Formula	System	Functional	Closest N(ads)–Mo(surf) contact [Å]	r_max(C–C), adsorbate-internal bonds [Å]	d(C–N) in the adsorbate [Å]
(CH3)3CNH2 adsorbed on the Mo(110) surface precovered with 1.7 × 10^14 C6H6/cm²	1.75 nm² cell	rev-vdW-DF2	2.33	1.54	1.51